Simulation summary

HfAl3C2N2 in C2/m, monoclinic, cell parameters taken from HfMo3C2N2 / DFT-HSE06 / density of states within about 0.2 eV of the Fermi level: 0.156 states/eV per atom
Ti2TaAl in P4/mmm / mBEEF / density of states within about 0.2 eV of the Fermi level: 0.983 states/eV per atom / mean Fermi velocity: 3.614 10⁵ m/s
Ni2Pd2Sn3 in Amm2 / DFT-PBEsol / density of states within about 0.2 eV of the Fermi level: 0.501 states/eV per atom / shear modulus (Hill average): 30.16 GPa / Young's modulus (Hill average): 83.05 GPa / Poisson's ratio (Hill average): 0.377 / longitudinal speed of sound in a polycrystal: 4.035 km/s / transverse speed of sound in a polycrystal: 1.794 km/s
CrB-type ScSi, (100) in-plane biaxial strain of +2% / DFT-HSE06 / density of states within about 0.2 eV of the Fermi level: 0.389 states/eV per atom / mean Fermi velocity: 6.105 10⁵ m/s
Rh2Pd3 in R-3m, rhombohedral, +1.6% [1-100] uniaxial strain, lateral dimensions fixed / mBEEF / density of states within about 0.2 eV of the Fermi level: 1.569 states/eV per atom
As2O2Se in I4/mmm, tetragonal / MS2 / density of states within about 0.2 eV of the Fermi level: 0.055 states/eV per atom
MnP-type MoAs / MS1 / density of states within about 0.2 eV of the Fermi level: 0.517 states/eV per atom
Fe3CoMn2 in C2/m, monoclinic, (001) in-plane biaxial strain of -0.8% / HSEsol / density of states within about 0.2 eV of the Fermi level: 0.400 states/eV per atom / spin polarisation near the Fermi level: -49.98 % / largest spin moment on one atom: 3.495 μB
PtNi2CuRu4 in P4mm, tetragonal / vdW-DF-cx / density of states within about 0.2 eV of the Fermi level: 1.267 states/eV per atom
YLuAu6 in Pmm2, orthorhombic, +0.75% uniaxial strain parallel to [001] / DFT-r2SCAN / density of states within about 0.2 eV of the Fermi level: 0.312 states/eV per atom / energy relative to the unstrained cell: 0.407 meV/atom / uniaxial stress, positive in tension: 0.798 GPa
In3Al2As5 in C2/m, monoclinic / v2-sregTM / density of states within about 0.2 eV of the Fermi level: 0.470 states/eV per atom
Si2C3 in Imma, +1.6% biaxial strain in the (010) plane / HSE06+D3(BJ) (remark: doubtful: the k-mesh, or the interpolation on it, may be too coarse) / density of states within about 0.2 eV of the Fermi level: 0.193 states/eV per atom
Ti5Ru3Ga2 in P3m1 / DFT-r2SCAN / density of states within about 0.2 eV of the Fermi level: 0.801 states/eV per atom
MoCo2Ti in I4/mmm, tetragonal, pressurized to 2.5 GPa / MS0 / density of states within about 0.2 eV of the Fermi level: 1.111 states/eV per atom / mean Fermi velocity: 3.376 10⁵ m/s
NpRh2Ge2 in I4/mmm, tetragonal / DFT (LDA) / density of states within about 0.2 eV of the Fermi level: 2.205 states/eV per atom / spin polarisation near the Fermi level: 78.14 % / largest spin moment on one atom: 3.518 μB
La2FeAlSe6 in Fm-3m, cubic / r²SCAN+rVV10 / density of states within about 0.2 eV of the Fermi level: 0.548 states/eV per atom / spin polarisation near the Fermi level: -34.74 % / largest spin moment on one atom: 3.244 μB
BaZnGa2 in Cmcm, orthorhombic / DFT-r2SCAN / density of states within about 0.2 eV of the Fermi level: 0.302 states/eV per atom / shear modulus (Hill average): 20.78 GPa / Young's modulus (Hill average): 53.87 GPa / Poisson's ratio (Hill average): 0.296 / longitudinal speed of sound in a polycrystal: 3.494 km/s / transverse speed of sound in a polycrystal: 1.880 km/s
TiPt2Al5 in P2/m, monoclinic / rMS-RPBEl / density of states within about 0.2 eV of the Fermi level: 0.511 states/eV per atom
Ag6Cu in R-3 / DFT (LDA) / density of states within about 0.2 eV of the Fermi level: 0.270 states/eV per atom
Sc4CuSeS2 in P2/m, monoclinic, cell parameters taken from Y4CuSeS2 / TM / density of states within about 0.2 eV of the Fermi level: 0.708 states/eV per atom
Ta4RhNi in I422, on the lattice of Ta4RhSn / DFT-HSE06 / density of states within about 0.2 eV of the Fermi level: 0.717 states/eV per atom
In2CuO4 in I4/mmm, tetragonal / DFT-PBEsol / density of states within about 0.2 eV of the Fermi level: 0.105 states/eV per atom
Pt6AgAu in P4/mmm, +3% biaxial strain in the (001) plane, other dimensions held / r²SCAN-L / density of states within about 0.2 eV of the Fermi level: 1.033 states/eV per atom / mean in-plane stress, positive in tension: 10.76 GPa
Y4Au3Sb in I4/mmm, tetragonal / HSE12s / density of states within about 0.2 eV of the Fermi level: 0.549 states/eV per atom